First-principles data

hexagonal InGaO3 (P63/mmc), Gd substituting for In, 1 in 6 by DFT-HSE06 -> computed largest eigenvalue gap in the neighborhood of the Fermi level 3.401 eV, computed energy gap between occupied and unoccupied states 3.401 eV, net magnetic moment of the simulation cell (spin only) 7 μ_B, largest local magnetic moment (spin contribution) 6.929 μ_B; vs observed: undoped InGaO3 (β-Ga2O3 type, C2/m): band gap = 3.3 eV (approximate)
hexagonal Sc$_3$YMg$_3$ (0001) (P6$_3$/m), d$_{slab}$ = 10.5 Å by DFT-HSE06 -> mean density of states in a window of roughly ±0.2 eV centred on E$_F$ 1.222 states/eV per atom
Ti3Al7 (P-1), Sn substituting for Al (site 3 of 4), 1 in 21 by rev-vdW-DF2 -> mean density of states in a window of roughly ±0.4 eV centred on E$_F$ 0.481 states/eV per atom
orthorhombic CuRu$_6$Ta$_5$ (Immm) by DFT-r2SCAN -> mean density of states in a window of roughly ±0.4 eV centred on E$_F$ 0.702 states/eV per atom